DFT results

* hydroxylated m-HfO<sub>2</sub>(-111) with 2.3 terminal and 2.3 bridging OH groups per nm², band of the Hf-O stretch of OH bonded to two Hf (mixed with the Hf-F stretch of F bonded to Hf and W; the higher in wavenumber of 2 such; one mode per cell) at the reacting site after the step O-H* + WF6 → O-WF5* + HF, lateral cell size 1.3 nm²: rev-vdW-DF2 (remark: not checked against measurements; other bonds also changed, which the equation doesn't show; the product may have lower forms; less sure, as it couples to atoms that were held) infrared intensity (per cell, field normal to the surface) 2.9 km/mol